Calculated properties

interstitial H near the interface of SiO2 on Si(111), 2.0 Å into the amorphous SiO2 from interface 2, bonded to 1 O at charge +1, bonded to 1 H at charge -1; hybrid DFT (HSE06) (remark: one site in one model; the defect moves or rebonds away from this site; this method missed its lab check); vertical CTL (-1 → 0) referenced to the Si VBM: 0.51 eV; relaxation energy after the vertical transition from charge -1 to 0: 0.50 eV; ΔQ (0/-1): 3.2 amu^½ Å